When Ti4Zn2O (111) (space group Fd-3m, No. 227) is calculated with DFT-r2SCAN, the surface energy σ is 1.9 J/m^2.